Computed values

NF3 adsorbed on hydroxylated bixbyite In2O3(111), with 3.4 bridging OH per nm², coverage 0.56 per nm², intact | ωB97M-V//r2SCAN+rVV10 (remark: not checked against measurements; at best metastable, as a reacted form is lower in r2SCAN+rVV10) | binding energy to the surface (negative if bound): -0.38 eV
low-cristobalite SiO₂(101) (single-silanol coverage: 4.9 nm⁻²), band of the torsion of OH bonded to Ge (mixed with the torsion of OH bonded to Si; the lower in wavenumber of 2 such; one mode per cell) at the reacting site after the step Ge-O-H* + Hf(NMe2)4 → Ge-O-Hf(NMe2)3* + HNMe2 (earlier: GeCl4 binds at O-H and loses Cl as HCl, then H2O replaces the grafted group's Cl with OH, releasing HCl (three times)), A_cell = 1.6 nm² | PBEsol (remark: not checked against measurements; the product may have lower forms; less sure, as it couples to atoms that were held; rough, from few k-points) | in-plane infrared intensity I_x + I_y per cell: 25 km/mol
low-density a-InGaZnO₄ (ρ = 5.53 g/cm³), O atom (bonded to 1 In, 1 Ga and 1 Zn; 2.93 Å from the defect) at an O vacancy with one H 4.3 Å away (charge +1; as H on metal; the missing O was bonded to 3 Ga and 1 Zn; the metals nearest to the vacant site are Ga at 2.1 Å, Zn at 2.2 Å, Ga at 2.4 Å, Ga at 2.5 Å and Ga at 3.1 Å) | r2SCAN (remark: not checked against measurements; a learned potential made the glass; the structure isn't a minimum in HSE06; without the cell's charged background, about 0.2 eV higher per unit of positive charge; with the core hole its sign may differ) | initial-state chemical shift of the O 1s binding energy from its mean in the defect-free film: -0.01 eV | O 1s binding energy shift in the initial-state approximation, relative to the same atom without the defect: 0.21 eV
SiC (space group P6₃mc), 6H polytype, [101̄0] uniaxial tension, all other stress components zero | r2SCAN | volume change at 1% tensile strain: 0.7 % | volume change at 2.5% tensile strain: 1.9 % | volume change at 5% tensile strain: 3.8 % | volume change at 7.5% tensile strain: 5.8 % | volume change at 10% tensile strain: 7.8 % | volume change at 12.5% tensile strain: 10.0 %
amorphous In-Zn-O with In:Zn = 1:2, O atom (bonded to 1 In and 3 Zn; 3.30 Å from the defect) at interstitial H (charge -1; as H on metal; nearest metals Zn at 1.6 Å, In at 1.9 Å, Zn at 2.1 Å, Zn at 2.6 Å and Zn at 3.2 Å) | HSE06 on r2SCAN geometries (remark: such values missed their lab check; a learned potential made the glass; usually not the lowest form at this charge) | ¹⁷O quadrupole coupling constant (C_Q): -2.63 MHz
fluorinated α-Al₂O₃(0001), θ(F) = 10.2 nm⁻², reaction Al(NH2)* + F* + NH3(g) → Al(NH2)2* + HF(g) at a top Al atom (originally bonded to 3 F and 3 O), with surface reconstruction, 1.37 nm² surface cell | r2SCAN+rVV10 (remark: not checked against measurements; the surface has many rebuilt forms, and lower ones may exist) | energy of reaction for ligand uptake: 0.21 eV
gaseous RhCp(thf), name: (cyclopentadienyl)(tetrahydrofuran)rhodium | binary-encounter-Bethe (BEB) theory on G0W0 levels//ωB97X-D3(BJ) (remark: not checked against measurements) | k_ion (Maxwellian electrons, k_BT = 2 eV): 3.2e-15 m³/s | k_ion (Maxwellian electrons, k_BT = 3 eV): 1.5e-14 m³/s | k_ion (Maxwellian electrons, k_BT = 5 eV): 6.8e-14 m³/s | k_ion (Maxwellian electrons, k_BT = 10 eV): 2.8e-13 m³/s
ordered Hf₀.₅Zr₀.₅O₂ (space group Pc), W(Hf)–V(O) complex, polar orthorhombic phase, Hf and Zr in alternate (001) planes, charge +1, spin 1/2, on the O site with 2 Hf and 2 Zr at a mean 2.19 Å, about C1 symmetry, nucleus: Zr with 6 O at 2.03 to 2.34 Å, 3.35 Å from the atom with the most spin | PBEsol on HSE06 geometries (remark: hardly checked against measurements for such a metal; the isotropic part lacks core polarization) | b(⁹¹Zr) (axial hf coupling, A∥ = a + 2b): 0.88 MHz
amorphous In-Ga-Zn-O (In:Ga:Zn = 1:3:2), O atom (bonded to 1 Ga and 2 Zn; 3.50 Å from the defect) at an O vacancy holding one H (charge -1; as H on metal; the missing O was bonded to 2 Ga and 1 Zn; nearest metals Ga at 1.5 Å, Ga at 1.6 Å, Zn at 2.0 Å, Ga at 3.5 Å and Zn at 3.5 Å) | HSE06 on r2SCAN geometries (remark: such values missed their lab check; a learned potential made the glass; metals trap two of the electrons, and in HSE06 such forms are almost never as stable as charge +1) | ¹⁷O quadrupole coupling constant (C_Q): 4.70 MHz
4H-SiC with a nitrided SiO₂ dielectric on its polar faces, Si atom (bonded to 4 O at 1.57 to 1.79 Å; 2.8 Å from the defect's centre; 5.0 Å into the amorphous SiO2 from the interface at the C face (000-1) of 4H-SiC) at an O vacancy (charge +2; 2.3 Å into the amorphous SiO2 from the interface at the C face (000-1) of 4H-SiC) in a stack | PBEsol ΔSCF on HSE06 geometries (remark: atoms' shifts narrowly missed their lab check; one small model of the interface; the frozen core made Si's shifts 12% too large in test molecules; includes this model's interface dipole; not converged with the cell's size) | Si 2p binding energy minus its average over interior sites of the 4H-SiC without the defect: 4.30 eV | initial-state contribution to the Si 2p core-level shift relative to the mean line position inside defect-free 4H-SiC: 2.76 eV
outward diffusion of O at the TiN(100) surface, 1.4 O atoms/nm², from the lowest-energy site at a depth of 2.15–4.3 Å to the lowest-energy site within 2.15 Å below the surface | r2SCAN+rVV10 + harmonic transition-state theory on rescaled rev-vdW-DF2 geometries and vibrations (remark: not checked against measurements) | decimal logarithm of the rate constant k in reciprocal seconds at 200 °C: -9.7 | decimal logarithm of the rate constant k in reciprocal seconds at 300 °C: -5.7 | decimal logarithm of the rate constant k in reciprocal seconds at 400 °C: -2.9
IrSi (space group Pnma), Pt migration by the vacancy mechanism, on Ir's site, paired with a vacancy of Ir, axes b < a < c | r2SCAN | QTAIM (Bader) net atomic charge of Pt at the saddle point: -1.15 e | local magnetic moment on Pt in the transition state: 0 μ_B | relaxation volume ΔV_rel at the transition state: 2.8 Å^3 | minimum Pt-Si distance at the transition state: 2.40 Å | minimum Pt-Ir distance at the transition state: 2.79 Å
zincblende BN, Ir(B) | r2SCAN with HSE06 band edges | zero-phonon line for hole capture in charge state 0: 2.98 eV | relaxation energy for hole capture in charge state 0: 0.46 eV | average phonon energy for hole capture in charge state 0: 118 meV | lower-bound Huang-Rhys factor for capture of a hole by the defect with charge 0: 3.9 | classical hole capture barrier from the configuration coordinate diagram (initial charge 0): 3.47 eV | emission bandwidth at 300 K for hole capture by a center of charge 0: 0.55 eV
elementary step C₂H₆* + * → C₂H₅* + H* on Ir(100) | harmonic transition-state theory on r2SCAN+rVV10//rev-vdW-DF2 (remark: the same calculation in rev-vdW-DF2 missed its lab check on barriers) | lg(k_fwd/s⁻¹) at 200 °C: 10.3 | lg(k_fwd/s⁻¹) at 300 °C: 10.5 | lg(k_fwd/s⁻¹) at 400 °C: 10.7 | log₁₀(k_−1/s⁻¹), reverse step, per site with θ = 1 for each reacting adsorbate, T = 300 °C: 5.8 | common logarithm of the reaction probability per molecule striking the surface from the gas at 300 °C: -0.4
the Ni vacancy on Al-terminated D513 Ni2Al3(10-11), ideal cut, lowest-energy termination | PBEsol (remark: not checked against measurements) | effective formation energy for the stoichiometric composition of the bulk at 300 °C, relative to that bulk: 0.35 eV
amorphous In-Ga-Zn-O (In:Ga:Zn = 5:1:6), O atom (bonded to 3 In and 1 Zn; 3.45 Å from the defect) at interstitial H (charge +1; as a hydroxyl; nearest metals In at 2.6 Å, Zn at 2.7 Å, In at 2.8 Å, In at 2.8 Å and Ga at 2.9 Å) | r2SCAN (remark: not checked against measurements; a learned potential made the glass; without the cell's charged background, about 0.2 eV higher per unit of positive charge; with the core hole its sign may differ) | initial-state chemical shift of the O 1s binding energy from its mean in the defect-free film: 0.55 eV | O 1s binding energy shift in the initial-state approximation, relative to the same atom without the defect: 0.58 eV
In dangling-bond defect (two In–As back bonds, one In–O) in the interfacial region of HfO₂ on In-terminated InAs(001), 0.3 Å into the InAs from interface 1, the upper cation-terminated (001) face of InAs against HfO2, total charge 0, reaction: In• + NH3 → In-NH2 + H | HISS + transition-state theory with a kT/h prefactor (remark: one path at one site in one model; the released atom ends up bonded, not free; not checked against measurements) | log10 k_−1 (k_−1 in s⁻¹, reverse step, ZPE-corrected) at 125 °C: 1.0 | log10 k_−1 (k_−1 in s⁻¹, reverse step, ZPE-corrected) at 400 °C: 6.1
beta-Si₃N₄ (space group P6₃/m), C(Si)–Ge(Si) complex, spin-polarized, total moment 1 μB at charge state +1 and 0 μB at charge state 0, not the lowest-energy structure but a metastable one at charge state 0 | HSE06 (remark: such energies were too low in their lab check) | photon energy of vertical emission on electron capture at charge +1, if radiative: 3.63 eV | vertical photoionization energy for hole emission from charge state +1: 2.14 eV
solid Pd(C10H5F7NO)2 (C10H5F7NO has SMILES [O-]C(=Cc1ccccn1)C(F)(F)C(F)(F)C(F)(F)F), crystal of discrete molecules packed in P21/c, 2 f.u. in the primitive cell | rev-vdW-DF2 (remark: this method missed its lab check on differences between like compounds; melting and decomposition are ignored; this method overstates metal-organics' vapor pressures, on average over tenfold; a very soft mode may overstate the entropy and pressure; this functional's sublimation energies depend on the pseudopotentials) | log10 of the 25 °C saturation vapor pressure in Pa: -8.8 | log10 of the 175 °C saturation vapor pressure in Pa: 0.4 | log10 of the 225 °C saturation vapor pressure in Pa: 2.2 | log10 of the 275 °C saturation vapor pressure in Pa: 3.7 | T_sub at a vapor pressure of 1 Torr: 495 K
bimolecular surface step between Rh(acac)* and H* on Rh(100) that yields Rh* + Hacac*, Hacac: acetylacetone (enol), acac: acetylacetonate | RPBE//rev-vdW-DF2 | activation barrier with respect to the separately adsorbed reactants: 1.10 eV
amorphous In-Ga-Zn-O (In:Ga:Zn = 4:2:3), In atom (with a share of the trapped electrons; neighbours O at 2.15, 2.16 and 2.20 Å; nearest metal In at 2.88 Å; 2.01 Å from the defect) at an O vacancy with one H 2.8 Å away (charge -1; as H on metal; the missing O was bonded to 3 In; the metals nearest to the vacant site are In at 1.9 Å, In at 2.0 Å, In at 2.5 Å, In at 3.1 Å and In at 3.2 Å) | r2SCAN (remark: a learned potential made the glass; metals trap two of the electrons, and in HSE06 such forms are almost never as stable as charge +1) | number of s electrons gained within the atom's sphere on introducing the defect: 0.14
the reaction CH3CH2I* → C2H5* + I* on Ru(0001) precovered with 1.9 chd per nm², 1.59 nm² cell, chd: 1,3-cyclohexadiene | harmonic transition-state theory on r2SCAN+rVV10//rev-vdW-DF2 (remark: the same calculation in rev-vdW-DF2 missed its lab check on clean surfaces' barriers; further bonds break past the saddle) | lg(k_fwd/s⁻¹) at 200 °C: 11.8 | lg(k_fwd/s⁻¹) at 300 °C: 12.0 | lg(k_fwd/s⁻¹) at 400 °C: 12.1 | log₁₀(k_−1/s⁻¹), reverse step, per site with θ = 1 for each reacting adsorbate, T = 300 °C: -2.6
monoclinic HfO₂ (space group P2₁/c), La(Hf), defect charge of -1 | r2SCAN + T-matrix (remark: not checked against measurements; the defect's scattering is probably a little low; a charged defect's resonance can depend on the cell's size; the host's anharmonic force constants fit less well than usual) | ν_res, lowest resonant scattering frequency of phonons, sharp or broad, from phase shifts: 6.6 THz
HfAl₂O₅ with an amorphous structure, one N2 molecule, at one cell's bottleneck, in a ring of 3 Al, 1 Hf and 4 O atoms, centred 1.99 Å from the nearest atom of the undisturbed glass, closest contact N to O 2.11 Å, at the transition state | r2SCAN+rVV10 (remark: a learned potential made the glass; bonds of the glass change; for the intact gas, which may also react with the glass; the gas is partly an ion, which semilocal DFT favours; a lower path may be missing) | q_Bader(molecule): -0.30 e | molecular bond length: 1.142 Å | greatest distance moved by any atom of the glass: 0.77 Å | deformation energy of the glass: 1.62 eV
Ge(100)(2×1) with 0.5 ML OH and 0.5 ML H paired on each dimer, with OH confined to one side of the row, F atom (bonded to Ge of the surface; F-surface Ge 1.80 Å) of reacted ClF3 (split into ClF (with no bond to the surface) and 2 × F (on Ge)), θ = 0.78 nm⁻² | r2SCAN+rVV10 (remark: other products may be lower) | height relative to the topmost heavy atom of the surface before adsorption: -0.7 Å
regular O atom near the interface of SiO2 on Si0.75Ge0.25(001) strained to Si, 0.5 Å into the amorphous SiO2 from interface 1, total charge +1, reaction: H in a bond of the channel → H on the interface's O | r2SCAN + harmonic transition-state theory (remark: one path at one site in one model; the reactants have a lower arrangement; only H's modes are counted; no tunnelling; not checked against measurements) | deuterium kinetic isotope effect (k_H/k_D) on the forward rate constant at 125 °C: 2.1 | deuterium kinetic isotope effect (k_H/k_D) on the forward rate constant at 400 °C: 1.7
free-standing (111) slab of polar orthorhombic (Pca21) ZrO₂ with 6 cation layers, P along c, +P face capped with 1 OH⁻ and −P face with 1 H⁺, 2 Y substituting Zr plus 1 O vacancy per 46 Å² cell, dopants in the top cation layer of the +P face | LDA on r2SCAN+rVV10 geometries (remark: the same calculation in r2SCAN+rVV10 missed its lab check; includes a lasting rearrangement of the host) | E_seg(Y) relative to the slab's central layers (negative means segregation is preferred): -0.952 eV per Y
Be segregated to the coincidence interface between Cu(111) and Ru(0001), A = 0.72 nm² per solute, coincidence lattice of 13:12 surface meshes, azimuthal rotation 16.1°, Ru strained by -2.7% and -2.7% | PBEsol (remark: the same calculation in r2SCAN missed its lab check; an idealized interface, with no sites tried inside the Ru; the conductor would break within itself first) | Δ(2γ_int) per solute atom in the Rice-Wang model, solute on the Ru fracture surface (negative = embrittling): 0.61 eV
gas-phase dissociative electron attachment e⁻ + Pt(OH)(dmap) → Pt(OH) + dmap⁻, dmap: 1-dimethylamino-2-propoxo | r2SCAN-D4//ωB97X-D3(BJ) (remark: not checked against measurements) | thermochemical threshold at 0 K: 2.40 eV
AlCl₃ adsorbed on the CH₂CHCH₂-precovered (3.3 nm⁻²), Al/Co-terminated CoAl(110) surface, lateral cell area: 0.91 nm² | rev-vdW-DF2 | net charge of the adsorbed species by Bader analysis: -0.19 e | ΔWF on adsorption: 1.10 eV | highest harmonic wavenumber of the adsorbate: 431 cm-1
Al2SbAs (space group P-4m2), Au on Al's site, an ordered alloy | HSE06 (remark: spin-orbit coupling matters here, and is left out; less sure for a partly filled d or f shell; a charge may not be stable) | (1-/2-) charge transition level above the VBM: 1.10 eV | (1-/2-) charge transition level below the CBM: 0.24 eV
Ga-site vacancy close to the Al₂O₃/In₀.₅Ga₀.₅As(001) interface (As-terminated substrate), 2.4 Å from interface 2 on the In₀.₅Ga₀.₅As side, lower As-terminated In₀.₅Ga₀.₅As (001) abutting Al₂O₃, 4×As coordination | TASK (remark: one site in one model; one charge is only metastable; the defect moves or rebonds away from this site; the same calculation in HSE06 missed its lab check) | ε(+1/0) − E_VBM, In₀.₅Ga₀.₅As: 0.99 eV